Simulation summary

r2SCAN gives ZnIr2Ho2 in Immm a compression modulus of 134 GPa.
r2SCAN+rVV10 predicts that GaHg2AgSe4 in I-4 has a compression modulus of 55 GPa.